Simulation summary

vdW-DF-cx predicts that Ga3NPAs (P3m1) (remark: doubtful: it includes the strain energy of another functional's geometry) has a ΔH_f of -0.22 eV per atom.
PET-OMat-S (machine-learned potential) predicts that GdPdSb (F-43m) has a ΔH_f of -1.09 eV per atom.
r2SCAN+D3(BJ) gives Nb2Ti2SeS (Imma) a ΔH_f of -0.98 eV per atom.
DFT-r2SCAN gives Ba2ZnAl intermetallic (R3m) a ΔH_f of -0.20 eV per atom.